First-principles data

polar orthorhombic (Pca21) Hf0.25Zr0.75O2 with Ga on 6.25% of the cation sites and compensating vacancies on 1.56% of the O sites, stress-free, one quasi-random Zr23Hf7Ga2O63 cell, uniform polarization reversal with the polar and spacer layers swapping roles
functional: LDA
remark: not checked against measurements
switching barrier Eb: 36.6 meV per formula unit
relative energy of the reversed state (initial state = 0, dopants not redistributed): 25.4 meV per formula unit
Ps along c (ΔP/2): 47.1 μC cm⁻²

bare wurtzite ZnO(10-10), C atom (in C2H5Zn; bonded to 2 H, C and Zn) of the adsorbed product of the step ZnEt2 → ZnEt* + Et*, coverage 0.75 per nm²
functional: HSE06 ΔSCF on r²SCAN+rVV10 geometries
remark: its lab check passed, but had no case like this; the product may have lower forms
C 1s binding energy (referenced to the vacuum level of the adsorbate-free surface, calibrated to one measured line): 289.25 eV

IGZO (ZnInGaO4) (space group R3m), selenium incorporated on the oxygen sublattice, ordered model, (1 Ga + 3 Zn)-coordinated O site, neutral, 1e20 defects/cm³
functional: r²SCAN + T-matrix and Boltzmann transport
remark: this method missed its lab check; the real, disordered material conducts heat much less well
phonon thermal conductivity parallel to the c-axis at T = 300 K: 14.7 W/m·K

Si(100)-(2×1) with 0.5 ML NH2 and 0.5 ML H (one of each on every dimer, NH2 all on one side of the row), band of the rock of NH2 bonded to Si (2 modes per cell) at the reacting site after the step N-H* + SiMe3(NMe2) → N-SiMe3* + HNMe2, 1.2 nm² cell
functional: PBEsol
remark: the product may have lower forms
ω_harm (intensity-weighted mean): 845 1/cm

perovskite superlattice with SrTiO3 and CaTiO3 layered parallel to the (110) plane, 1 and 3 cation planes in turn, stress-free, space group Pcc2, pseudocubic axes a ≤ b, single domain at 0 K and fixed strain
functional: PBEsol
remark: the same calculation in r2SCAN+rVV10 missed its lab check; the cell is polar, so this may be a frozen ferroelectric's response; omits the quantum motion that keeps real SrTiO3 non-polar
orientationally averaged static dielectric constant: 142
out-of-plane static relative permittivity: 188
εa(0): 190
static εr along b: 190
c-axis static κ: 44.5

hydroxylated hexagonal La2O3(0001) (10.0 OH nm⁻²), reaction O-AlMeCl* + H2O → O-AlCl(OH)* + CH4 (co-reactant's ligand exchange; following O-H* + AlMe2Cl → O-AlMeCl* + CH4; the grafted Al is bonded to one O and one OH of the surface), 1.20 nm² cell
functional: r²SCAN+rVV10
Al-O internuclear distance across the new bond in the optimized product structure: 1.75 Å
H-O internuclear distance across the new bond in the optimized product structure: 0.96 Å

pristine Ir(111), surface Ir atom (bonded to 9 Ir, and to 2 C of the adsorbate; 0.2 Å above the adsorbate-free surface's top heavy atom; one of 2 alike) beside reacted MgCp2 (split into C5H5Mg (on Ir) and C5H5 (on Ir)), coverage 0.98 per nm²
functional: r²SCAN on r²SCAN+rVV10 geometries
remark: other products may be lower
Ir Bader charge (ground state): 0.05 e
QTAIM charge of Ir in the presence of the core hole, including the hole's charge: -0.11 e

a-GaZnO (Ga:Zn = 5:1), O atom (bonded to 3 Ga; 2.73 Å from the defect) at an O vacancy holding one H (charge +1; as H on metal; the missing O was bonded to 3 Ga; nearest metals Ga at 1.8 Å, Ga at 1.8 Å, Ga at 2.0 Å, Zn at 2.9 Å and Ga at 3.0 Å)
functional: r2SCAN
remark: not checked against measurements; a learned potential made the glass; without the cell's charged background, about 0.2 eV higher per unit of positive charge; with the core hole its sign may differ
initial-state O 1s core-level shift (CLS) from the mean O binding energy in the defect-free film: 0.26 eV
ΔEB(O 1s, initial state) with respect to the same site in the defect-free cell: 0.05 eV

vacuum-separated HfO2 (-111) slab containing 6 cation layers and constructed from the monoclinic structure (space group P21/c), bare, doped with 2 Sm for Hf and 1 O vacancy per 44 Å² cell, dopants in the second cation layer
functional: PBEsol on r²SCAN+rVV10 geometries
remark: not checked against measurements; includes a move of the O vacancy to the surface
E_sol(Sm), bixbyite Sm2O3 consumed, monoclinic HfO2 released: 0.355 eV per Sm
doping-induced change in the vacuum level difference (dopant-side surface minus opposite surface): -0.23 eV

initially bare Ru(10-10), after adsorbing 4.4 S per nm², 0.92 nm² cell
functional: r²SCAN+rVV10
remark: from a provisional projection; r2SCAN+rVV10's magnetism here may be an artefact
bond-averaged S-Ru ICOHP for added S atoms with Ru coordination number 4: -2.64 eV
mean BO(S–Ru) by ICOBI, added S bonded to 4 Ru: 0.42

amorphous Ga-Zn oxide (Ga:Zn = 2:1), O atom (neighbours Ga at 1.84 Å (which has 4 O), Ga at 1.87 Å (3 O), Zn at 1.95 Å (4 O); 2.62 Å from the defect) at an O vacancy holding two H (charge 0; as two H on metals; the missing O was bonded to 2 Ga and 1 Zn; nearest metals Ga at 1.7 Å, Ga at 1.9 Å, Zn at 2.0 Å, Zn at 3.0 Å and Ga at 3.1 Å)
functional: r2SCAN
remark: such values missed their lab check; a learned potential made the glass
¹⁷O NMR quadrupolar coupling parameter C_Q: 5.15 MHz
EFG asymmetry parameter η: 0.69

heavily doped InGaZnO4 (R3m) in which 1.4×10²¹ phosphorus atoms per cm³ replace 11.1% of the zinc atoms, crystal with Ga and Zn in separate layers, periodic array of neutral dopants, at the undoped r2SCAN lattice, site symmetry m, no spin-orbit coupling
functional: HSE06 on r²SCAN geometries
remark: this method missed its lab check; the host is distorted throughout the cell; another form is close in energy, and other methods may prefer it
calculated Eg(charged) − Eg(neutral) for the undoped host with as many extra electrons in jellium: -0.130 eV
increase in the optical gap ΔEg,opt (undoped host, equal electron density in jellium): 1.257 eV
optical mass m_opt with the donors replaced by host atoms and jellium at the same free-electron count: 0.443 m0
unscreened plasma frequency of the undoped host with the same number of electrons in a jellium background: 2.06 eV